Simulation summary

We ran LAK on Lu₂S₂Te in #71 and found that its electron band mass is 0.36 m_e.

We ran DFT (LDA) on Hg₃SnS₄ in #215 and found that its electron band mass is 0.29 m_e.

We ran r2SCAN+D4 on KNa3Te2 in P-4m2 and found that its electron band mass is 0.26 m_e.

We ran DFT (r2SCAN) on Mg2InAl3O8 in R-3m and found that its electron band mass is 0.36 m_e.

We ran SOGGA on Al₄GaP₂As₃ in #44 (remark: doubtful) and found that its electron band mass is 0.36 m_e.

When Ba2SiS4 in P21/m is calculated with DFT (r2SCAN), the electron band mass is 0.94 m_e.

We ran DFT (PBEsol) on Li2CaI4 in C2/m and found that its electron band mass is 0.74 m_e.

We ran SG4 on BiSbO₄ in #88 and found that its electron band mass is 0.75 m_e.